- H_i in a-In-Ga-Zn-O (In:Ga:Zn = 5:1:3): HSE06 + transition-state theory with r²SCAN prefactors (remark: a learned potential made the glass; the activation energy is too high, to judge by measurements) sample-to-sample spread (σ) of the diffusion activation energy Ea, q = +1, over 100–400 °C 0.22 eV